Calculated properties

| formula | space group | system | method | remark | result |
|---|---|---|---|---|---|
| trirutile Cr2WO6 | - | temperature: 300, mass of: W, mass: 52.0 | Boltzmann equation in r2SCAN+U, with W's mass set to 52 | without scattering by spins | average lattice thermal conductivity at 300 K (BTE, r2SCAN+U) with the atomic mass of one element changed 35.44 W/mK; κ_L along the highest-κ_L direction with one element's mass modified (BTE, r²SCAN+U, 300 K) 39.31 W/mK; r2SCAN+U BTE phonon thermal conductivity κ_ph in the direction of poorest heat conduction at 300 K, with one element's atomic mass changed 33.50 W/mK; κ_L,max/κ_L,min at 300 K with the mass of one element modified (r²SCAN+U, BTE) 1.17; mean lattice thermal conductivity κ_l at 300 K with all elements monoisotopic and one assigned a different mass (Boltzmann transport, r2SCAN with a Hubbard U) 35.93 W/mK; lattice thermal conductivity along the a axis at 300 K from the Boltzmann transport equation using r²SCAN+U, with the mass of one element altered 33.50 W/mK |
| monoclinic Cd1 Cu9 O26 Rb2 V6 | Pm | temperature: 300, mass of: Cd, mass: 63.5 | Boltzmann equation in r2SCAN+U, with Cd's mass set to 63.5 | without scattering by spins | average lattice thermal conductivity at 300 K (BTE, r2SCAN+U) with the atomic mass of one element changed 1.02 W/mK; κ_L along the highest-κ_L direction with one element's mass modified (BTE, r²SCAN+U, 300 K) 1.34 W/mK; r2SCAN+U BTE phonon thermal conductivity κ_ph in the direction of poorest heat conduction at 300 K, with one element's atomic mass changed 0.63 W/mK; κ_L,max/κ_L,min at 300 K with the mass of one element modified (r²SCAN+U, BTE) 2.13; mean lattice thermal conductivity κ_l at 300 K with all elements monoisotopic and one assigned a different mass (Boltzmann transport, r2SCAN with a Hubbard U) 1.02 W/mK; lattice thermal conductivity along the a axis at 300 K from the Boltzmann transport equation using r²SCAN+U, with the mass of one element altered 1.34 W/mK |
| monoclinic Cd2 Mn3 O8 | C2/m | temperature: 300, mass of: Cd, mass: 300.0 | Boltzmann equation in r2SCAN+U, with Cd's mass set to 300 | without scattering by spins | average lattice thermal conductivity at 300 K (BTE, r2SCAN+U) with the atomic mass of one element changed 8.48 W/mK; κ_L along the highest-κ_L direction with one element's mass modified (BTE, r²SCAN+U, 300 K) 10.20 W/mK; r2SCAN+U BTE phonon thermal conductivity κ_ph in the direction of poorest heat conduction at 300 K, with one element's atomic mass changed 7.15 W/mK; κ_L,max/κ_L,min at 300 K with the mass of one element modified (r²SCAN+U, BTE) 1.43; mean lattice thermal conductivity κ_l at 300 K with all elements monoisotopic and one assigned a different mass (Boltzmann transport, r2SCAN with a Hubbard U) 8.63 W/mK; lattice thermal conductivity along the a axis at 300 K from the Boltzmann transport equation using r²SCAN+U, with the mass of one element altered 7.74 W/mK |
| olivine LiMgAsO4 | - | temperature: 300, mass of: Li, mass: 24.3 | Boltzmann equation in r2SCAN+U, with Li's mass set to 24.3 | - | average lattice thermal conductivity at 300 K (BTE, r2SCAN+U) with the atomic mass of one element changed 2.42 W/mK; κ_L along the highest-κ_L direction with one element's mass modified (BTE, r²SCAN+U, 300 K) 2.81 W/mK; r2SCAN+U BTE phonon thermal conductivity κ_ph in the direction of poorest heat conduction at 300 K, with one element's atomic mass changed 1.81 W/mK; κ_L,max/κ_L,min at 300 K with the mass of one element modified (r²SCAN+U, BTE) 1.56; mean lattice thermal conductivity κ_l at 300 K with all elements monoisotopic and one assigned a different mass (Boltzmann transport, r2SCAN with a Hubbard U) 2.44 W/mK; mean relative phonon linewidth at 300 K (BTE, r2SCAN+U, one element's mass changed) 5.31 % |